Computed values

Ir(CH2CHCH2)(CO)3 adsorbed on Ir(211) precovered with 5.5 H per nm² (1.82 nm² cell) was studied in rev-vdW-DF2 (remark: an adsorbed state may be short-lived; only a state on top of the layer, and a chemisorbed one may have been missed; it may split as it lands), where its maximum Ir-C bond length within the adsorbate equals 2.24 angstrom, its d(C–C) in the adsorbate equals 1.43 angstrom and its maximum C-O bond length within the adsorbate equals 1.16 angstrom.